Computed values

PBEsol predicts that Nb grain-boundary diffusion in fcc Ir along the Σ5 (210)[001] symmetric tilt boundary (remark: the same calculation in r2SCAN missed its lab check) has a migration barrier of the pair of substitutional Nb and a vacancy on Ir sites (along [001]) of 2.02 eV, a migration barrier of the Nb interstitial or interstitialcy (along [001]) of 2.01 eV and a migration barrier of the Nb interstitial or interstitialcy (along [1-20]) of 2.40 eV.